| Formula | Theory | Remark | Result |
|---|---|---|---|
| Cmcm Zr3AlN(001) on R-3m MgCN2(01-12) | r²SCAN+rVV10 with HSE06 band edges | this method failed a lab check: a barrier's change between two metals on one substrate | electron barrier 1.52 eV; hole barrier 3.50 eV |
| magnesium fluoride (110) on a tetragonal lead titanate (100) substrate | r²SCAN+rVV10 | - | work of separation 0.861 J/m²; shortest distance across 1.97 Å; interface dipole 1.05 eV |